First-principles data

ErMn2O5 (space group Pbam) by r²SCAN+U => heat of formation -2.7 eV atom⁻¹
In2Zn4Ba3 (space group #12) by r²SCAN => heat of formation -0.3 eV atom⁻¹